[PET-OMat-S (machine-learned potential)] trigonal Be2YTaSi2 (beryllium yttrium tantalum silicide) (space group P-3m1, no. 164), (11-20) face, 7.4 Å thin film: surface energy per unit area = 1.55 J/m^2